Calculated properties

Crystal & Space group & System & Theory & Remark & Result \\
\hline
In3SeF7 & P3m1 & sheet, 1 layer & r2SCAN+D3(BJ) & doubtful & CBM depth below vacuum 4.3 eV \\
MgNbPd6 & P4/mmm & niobium-site scandium (Sc_Nb), substitution level 1/4 & SevenNet-0 (machine-learned potential) & - & ΔE_sub -1.6 eV \\